- bare Ir(111), C atom (bonded to 3 H and N; one of 10 alike) of intact adsorbed Ta(NMe2)5, coverage 0.98 per nm²: PBEsol ΔSCF on r2SCAN+rVV10 geometries (remark: not checked against measurements; partly dissociated, with a bond stretched by over 18%; the hole is probably overscreened in this small cell; a charge-transfer final state, so the main line may lie higher) C 1s BE shift (adsorbate-free surface WF added, ref. C bonded to 3 H and N in PDMAT gas) 0.61 eV
- 4H-silicon carbide, Si vacancy neighboring a S atom occupying a C lattice site, 4H polytype, charge +1, spin 3/2, on the hexagonal site of Si and the quasi-cubic site of C, about Cs symmetry, nucleus: C with 4 Si at 1.88 to 1.90 Å, 2.91 Å from the atom with the most spin, mean of 2 alike: HSE (remark: a state with opposed spins is lower; the ground state is unsure) carbon-13 contact hyperfine coupling 6.29 MHz, ¹³C anisotropic hyperfine parameter b (A∥ = a + 2b) 1.46 MHz, Voronoi spin population of the atom 0.039 electrons, spin-up minus spin-down s occupation in the atom's PAW sphere 0.003 electrons, PAW-sphere p spin population of the atom 0.021 electrons
- diamond (space group Fd-3m) doped with 1.56 at.% substitutional arsenic on carbon sites (2.8×10²¹ atoms/cm³), neutral dopants in a periodic supercell, undoped r2SCAN lattice parameters, without SOC: r²SCAN (remark: the same calculation in HSE06 missed its lab check; the Fermi level is uncertain) EF − E_VBM 4.524 eV
- amorphous In-Ga oxide (In:Ga = 1:1), O atom (neighbours Ga at 1.88 Å (which has 4 O), Ga at 1.91 Å (5 O), In at 2.16 Å (5 O)), defect-free, quenched sample 5, 1 eV broadening, energy scale calibrated to ZnO's measured peak: r2SCAN with half a core hole (remark: not checked against measurements; a learned potential made the glass) σ_peak (O K-edge absorption, 1st of 2 peaks) 1.16 Mb, O K-edge absorption cross section at the 2nd of 2 peaks 0.73 Mb
- a-InGaO (In:Ga = 1:5), Ga atom (neighbours O at 1.86, 1.90, 1.90, 1.91 and 2.05 Å; nearest metal Ga at 2.67 Å; 2.1 Å from the defect) at an O vacancy (charge +2; the missing O was bonded to 3 Ga; nearest metals Ga at 2.1 Å, Ga at 2.5 Å, Ga at 2.8 Å, Ga at 3.1 Å and Ga at 3.2 Å): r²SCAN (remark: not checked against measurements; a learned potential made the glass; without the cell's charged background, about 0.2 eV higher per unit of positive charge; with the core hole its sign may differ) Ga 1s binding energy shift without final-state effects, relative to the Ga average in the defect-free film 0.00 eV, Ga 1s binding energy shift in the initial-state approximation, relative to the same atom without the defect 0.40 eV
- a-InZnO (In:Zn = 2:1), In atom (bonded to 4 O and 1 H; to 5 O without the defect; 2.03 Å from the defect) at an O vacancy holding one H (charge +1; as H on metal; the missing O was bonded to 3 In and 1 Zn; nearest metals In at 2.1 Å, Zn at 2.4 Å, In at 2.6 Å, In at 2.7 Å and In at 3.0 Å): r²SCAN (remark: such values missed their lab check, which had only other elements; a learned potential made the glass; includes a lasting rearrangement of the glass) ¹¹⁵In quadrupolar coupling constant C_Q -164 MHz, EFG asymmetry parameter η 0.21
- initially clean Si(100)-p(2×2) (asymmetric dimers) with 5.1 H/nm² added, recoil ejection of H from the surface, outermost H coordinated to 1 Si of the surface, one run after a 3.707 eV kick straight out along the normal, lateral cell area 1.18 nm², 0 K: r2SCAN molecular dynamics maximum restoring force on the H atom 2.89 eV/Å, upward displacement of the H atom at maximum force 0.53 Å, trajectory angle to the surface normal upon detachment of the hydrogen 27 degrees, in-plane kinetic energy of H on leaving the surface 0.05 eV, slab KE as H clears the surface 0.03 eV, greatest atomic displacement in the substrate at the instant the recoiling H escapes 0.08 Å
- Si(GeH3)(SiH3)(OH)-GeH3 cluster model of SiGe at the first transition state of silicon–germanium bond scission by HF2⁻ in water, 3 further explicit waters, etchant at 1 mol/L, associative path; at this point: Si-F forms and 2 H transfers: B3LYP-D4/C-PCM r(Si–Ge_leaving) 2.449 Å, magnitude of the imaginary frequency ν‡ 138 cm^-1, incipient Si–F bond length 2.202 Å, angle θ between the incipient bond and the bond to the leaving group (LG) 177 degrees
- bare Ge(100), with buckled dimers (p(2×2)), Zr atom (bonded to 4 Cl, and to Ge of the surface) of intact adsorbed ZrCl4, coverage 0.78 per nm²: HSE06 ΔSCF on r2SCAN+rVV10 geometries (remark: not checked against measurements; less sure, as electrons probably drifted into a level that the hole pulls down; less sure for a transition metal in a compound) Zr 3d5/2 binding energy shift relative to Zr bonded to 4 Cl in gas-phase ZrCl4 -3.21 eV
- intermediate in the aqueous cleavage of the Ge-O bond of Ge(OH)3-OSiH3 (a cluster model of SiGe's oxide) by F⁻, 4 further explicit waters, etchant at 1 mol/L, associative path; at this point: adduct: B3LYP-D4/C-PCM r(Ge–O_leaving) 1.864 Å, new-bond length d(Ge–F) 1.909 Å, angle between the newly formed bond and the leaving-group bond 179 degrees
- hexagonal boron nitride, Si atom occupying a B lattice site neighboring a C atom occupying a B lattice site, at the measured lattice, charge +1, spin 1/2, about C1 symmetry, nucleus: N with 1 C at 1.34 Å, 1 B at 1.48 Å and 1 Si at 1.74 Å, 1.74 Å from the atom with the most spin: DD-PBE0 on HSE06 geometries isotropic hyperfine parameter A_iso of ¹⁴N 25.1 MHz, ¹⁴N anisotropic hyperfine constant b (A∥ = a + 2b) 2.36 MHz, ¹⁴N nuclear quadrupole coupling constant 2.33 MHz, Voronoi spin population of the atom 0.045 electrons
- freestanding (01-12)-oriented α-Al2O3 (corundum structure, R-3c) film 8 cation layers thick, each surface loses 1 O per 24 Å² cell and gains 2 Cl per O lost, hkl referred to a 4.8 × 4.8 × 13.0 Å cell: r2SCAN+rVV10 (remark: not checked against measurements) bond length averaged over cation layer 1 as counted from each of the two surfaces 1.994 Å, bond length averaged over cation layer 2 as counted from each of the two surfaces 1.844 Å, bond length averaged over cation layer 3 as counted from each of the two surfaces 1.895 Å, bond length averaged over cation layer 4 as counted from each of the two surfaces 1.900 Å
- β-Si3N4(0001) surface terminated with 6.0 NH2 and 6.0 NH per nm², band of the skeletal bend at CH bonded to two C and Ru (mixed with the antisymmetric Ru-C stretch of CH bonded to two C and Ru; the lower in wavenumber of 2 such; 2 modes per cell) at the reacting site after the step N-H* + RuCp2 → N-Ru(C5H5)* + CpH, cell area 1.5 nm²: rev-vdW-DF2 (remark: such values missed their lab check in r2SCAN+rVV10; the product may have lower forms) harmonic freq. (intensity-weighted avg.) 562 cm^-1
- acid hydrolysis of the Zr–O bond in the ZrO2 cluster model Zr(OH)3-OZr(OH)3 by aqueous H3O⁺, 1 M etchant, +2 explicit H2O, hydrolytic cleavage: PBE0-D3(BJ)/SMD//B3LYP-D4 (remark: this method missed its lab check; includes the metal's uptake of water; the metal may hold too few waters; forms with a further bridge, which can be much lower, were left out) relative Gibbs energy of the pre-reactive complex (25 °C, separated reactants as zero) -72.9 kJ mol⁻¹, Gibbs energy of the activated complex for zirconium–oxygen bond rupture minus that of the isolated reactants at 25 °C -33.5 kJ mol⁻¹, free energy of the product complex with respect to the isolated reactants at 25 °C -44.0 kJ mol⁻¹
- wurtzite gallium(III) nitride, native N interstitial neighboring a Mn atom occupying a Ga lattice site, charge 0, spin 5/2, about C1 symmetry, nucleus: Mn with 5 N at 1.89 to 2.07 Å, part of the defect and with the most spin: DD-PBE0 on HSE06 geometries (remark: transition-metal guests' couplings missed their lab check; a state with opposed spins is lower; not HSE06's ground state; the orbital term is left out, and may be large) isotropic ⁵⁵Mn HFC a_iso -86.0 MHz, dipolar part T of the ⁵⁵Mn hyperfine interaction (A∥ = a_iso + 2T) -18.3 MHz
- amorphous GeSe2, reaction Se-Se + CH3OH → Se-OCH3 + H-Se of one molecule with one Se-Se bond, at one 2.38 Å bond picked for a low transition state, with the attacked Se bonded to 1 Ge and 1 Se, and the leaving Se to 1 Ge and 1 Se at an angle of 96° to the bond, in the product: r2SCAN+rVV10 (remark: a learned potential made the glass) Bader effective charge of the Se being attacked 0.23 e, Bader effective charge of the departing Se atom -0.16 e, AIM charge on the oxygen atom from the reactant molecule -1.01 e, AIM charge on the hydrogen atom being transferred -0.09 e
- In-Ga-Zn oxide (amorphous, 10:1:1 metal atomic ratio), Zn atom (bonded to 5 O at 1.91 to 2.30 Å), melt-quench model no. 5, without defects: r2SCAN with semicore states (remark: such values missed their lab check; a learned potential made the glass) ⁶⁷Zn quadrupolar coupling constant C_Q -27.0 MHz
- bare α-quartz SiO2(0001), closed by siloxane bridges, etch step (*O)3SiF + HCl(g) → (*O)2SiClF + *OH (HCl breaking the Si-O back bond; once the site has reacted with 1 HF), 1.44 nm² cell: r2SCAN+rVV10 Si-Cl distance at the transition state (a bond that the reaction forms) 2.44 Å, O-H distance at the transition state (a bond that the reaction forms) 1.09 Å, chlorine–hydrogen separation in the transition state for the bond that breaks 1.71 Å, silicon–oxygen separation in the transition state for the bond that breaks 1.74 Å, lower bound for the imaginary wavenumber at the transition state 257 cm^-1
- tetragonal SrTiO3 (space group I4/mcm), Pd on Ti's site, charge -1, spin 1/2, about C1 symmetry, nucleus: O with 1 Ti at 1.94 Å, 1 Pd at 1.99 Å and 4 Sr at 2.62 to 2.89 Å, 1.99 Å from the atom with the most spin: r2SCAN on HSE06 geometries (remark: some of the distortion may be the host's own; in a test radical the isotropic part was over 25% off the all-electron value) ¹⁷O isotropic hyperfine coupling constant -16.6 MHz, axial component of the ¹⁷O hyperfine tensor, (A∥ − A_iso)/2 -2.18 MHz
- gas-phase reaction Mo(CO)5 + Si(OH)(NH2)3 → MoH(OSi(NH2)3)(CO)5, second reactant: a molecular model of a silanol on nitride; surface modeled: silicon nitride: r2SCAN-D4//ωB97X-D3(BJ) (remark: not checked against measurements; the path may end in a higher isomer of the product) ΔH of reaction at 298 K 3.0 kJ mol⁻¹
- HZO (space group Pc), Y atom occupying a Zr lattice site neighboring a Ta atom occupying a Hf lattice site, polar orthorhombic phase, Hf and Zr in alternate (001) planes, charge -1, spin 1/2, about C1 symmetry, nucleus: Zr with 7 O at 2.05 to 2.25 Å, 3.46 Å from the atom with the most spin: r2SCAN on HSE06 geometries (remark: not checked against measurements; the sign means little, as η is near 1) ⁹¹Zr nuclear quadrupole coupling constant (NQCC) -14.9 MHz
- In-Ga-Zn oxide (amorphous, 5:1:6 metal atomic ratio), Zn atom (bonded to 4 O; to 5 O without the defect; 2.26 Å from the defect) at interstitial H (charge -1; as a hydroxyl; nearest metals Zn at 2.3 Å, In at 2.5 Å, Ga at 2.8 Å, In at 3.0 Å and Zn at 3.2 Å): r²SCAN (remark: not checked against measurements; a learned potential made the glass; it may ionize in a larger cell; metals trap two of the electrons, and in HSE06 such forms are almost never as stable as charge +1; includes a lasting rearrangement of the glass; without the cell's charged background, about 0.2 eV higher per unit of positive charge; with the core hole its sign may differ) Zn 1s binding energy shift without final-state effects, relative to the Zn average in the defect-free film -0.19 eV, Zn 1s binding energy shift in the initial-state approximation, relative to the same atom without the defect -0.41 eV
- a-InGaO (In:Ga = 3:1), O atom (bonded to 4 In at 2.11 to 2.28 Å), melt-quench model no. 6, without defects: r2SCAN with semicore states (remark: such values missed their lab check; a learned potential made the glass) nuclear quadrupole coupling constant C_Q of ¹⁷O -1.26 MHz
- cubic SrTiO3 (Pm-3m) containing 6.2×10²⁰ cm⁻³ substitutional F on O sites (1.23% site fraction), neutral dopants in a periodic supercell, undoped r2SCAN lattice parameters, without SOC: r²SCAN (remark: not checked against measurements; forms that distort the whole host were lower) Fermi level position above the CBM (pristine host, same electron density, compensating jellium) 0.112 eV
- In-Ga-Zn oxide (amorphous, 3:1:2 metal atomic ratio), Ga atom (bonded to 5 O; 2.95 Å from the defect) at interstitial H (charge +1; as a hydroxyl; nearest metals Zn at 2.5 Å, In at 2.5 Å, In at 2.8 Å, In at 2.9 Å and Ga at 2.9 Å): LAK on r2SCAN geometries (remark: such values missed their lab check; a learned potential made the glass) ⁷¹Ga quadrupole coupling constant (C_Q) -8.1 MHz
- seventh transition state in the aqueous cleavage of the Si-N bond of Si(NH2)2-NH in the ring Si(NH2)2NH(SiH2NH)3 (a cluster model of silicon nitride) by water (helped by H3PO4), 3 further explicit waters, etchant at 1 mol/L, associative path; at this point: H transfer: ωB97M-V/SMD//B3LYP-D4 Si-N WBO (bond to leaving group) 0.47, partial charge on the central Si from IAO population analysis 1.74 e, leaving-nitrogen IAO charge -0.95 e
- CHCCHCCF2 adsorbed on Al/Cu-terminated θ-CuAl2(101): r2SCAN+rVV10//rev-vdW-DF2 (remark: the same calculation in rev-vdW-DF2 missed its lab check) adsorption energy (negative values indicate binding) -3.39 eV, E_f [CH4(g)/HF(g)/H2(g) reference] 8.91 eV
- bare MgO(100), surface O atom (bonded to 2 Mg, and to Ti of the adsorbate; 0.7 Å above the adsorbate-free surface's top heavy atom) beside the adsorbed product of the step TiCl4 → TiCl3* + Cl*, coverage 0.71 per nm²: r2SCAN ΔSCF on r2SCAN+rVV10 geometries (remark: its lab check passed, but had no case like this; the product may have lower forms) EB(O 1s) (adsorbate-free surface E_vac = 0, calibrated to one experimental line) 534.25 eV, XPS chemical shift of O 1s from the substrate component 0.38 eV, initial-state O 1s chemical shift referenced to the substrate signal 1.23 eV, final-state contribution to the O 1s core-level shift relative to the substrate peak -0.85 eV
- dissociation of adsorbed Ta(CH3)3Cl2 into adsorbed Ta(CH3)2Cl2 and CH3 on the Si-terminated TaSi2(10-12) surface precovered with 11.8 silicon atoms per nm², surface cell area 1.53 nm²: rev-vdW-DF2 (remark: this method missed its lab check on clean surfaces' barriers; the surface itself rearranges; no saddle, as the path falls straight to the products; further bonds break past the saddle) Ea along the proposed path (from the adsorbed reactant) 0.01 eV, maximum energy along the proposed reaction path, relative to the gas-phase reactant -0.73 eV
- In-Ga-Zn oxide (amorphous, 1:3:6 metal atomic ratio), O atom (bonded to 1 In and 3 Zn; 3.61 Å from the defect) at an O vacancy holding one H (charge -1; as H on metal; the missing O was bonded to 1 Ga and 3 Zn; nearest metals Ga at 1.8 Å, Zn at 2.0 Å, Zn at 2.0 Å, Zn at 2.6 Å and In at 3.3 Å): LAK on r2SCAN geometries (remark: such values missed their lab check; a learned potential made the glass; it may ionize in a larger cell; metals trap two of the electrons, and in HSE06 such forms are almost never as stable as charge +1) nuclear quadrupole coupling constant C_Q of ¹⁷O -2.54 MHz
- gas-phase dissociation VCl3(NHtBu)⁻ → VCl3 + NHtBu⁻: ωB97M-V//ωB97X-D3(BJ) (remark: not checked against measurements) dissociation energy D_0 5.27 eV
- alpha-quartz GeO2 (space group P3121), Hf on Ge's site next to interstitial H, charge +1, C1 symmetry, atom: the defect's H, with 1 O as neighbours: r²SCAN H···O distance to the nearest acceptor that the O–H bond points toward 1.62 Å, R(O···O) to the nearest acceptor faced by the O–H group 2.62 Å, θ(O-H...O) to the closest acceptor in front of the O-H bond 170 degrees